DFT results

| formula | space group | case | functional | remark | result |
|---|---|---|---|---|---|
| ScTi | P-3m1 | (4+4) SL | DFT-r2SCAN | doubtful | volume 20.7 Å^3/atom |
| RbScGeCl6 | P312 | - | DFT (LDA) | - | calculated band gap 2.97 eV |
| HfRuRhGa | F-43m | +4.5% isotropic strain within the (001) plane | HSEsol | without LO-TO splitting | ω_max(Γ) 233 cm⁻¹ |
| IrAg₂Cu₃ | P2/m | - | DFT-PBEsol | - | ΔE_f 0.18 eV per atom |
| RhTaO₄ | Cmmm | - | PBEsol+DMFT | - | long-time d-shell moment in the paramagnet (maximum over sites) 0.000 μ_B; largest instantaneous d-electron local moment 1.005 μ_B |
| high-temperature tetragonal niobium oxyphosphate | - | - | DFT-r2SCAN | - | static ε_r 11.1 |
| V₂TiMoSi₄ | Pmm2 | - | TPSS | - | volume 13.8 Å^3/atom |
| NiCu₅Sn₂ | Amm2 | - | optB86b-vdW | doubtful: it includes the strain energy of another functional's geometry | ΔE_f -0.04 eV per atom |